Computed values

crystal & space group & method & remark & mean density of states in a window of roughly ±0.2 eV centred on E$_{F}$ [states/eV per atom] \\
\hline
YCrSi & P4/nmm & DFT-r2SCAN & not the ground state; doubtful & 1.098 \\
CaPdRhP$_{2}$ & I$\bar{4}$m2 & WC & - & 0.529 \\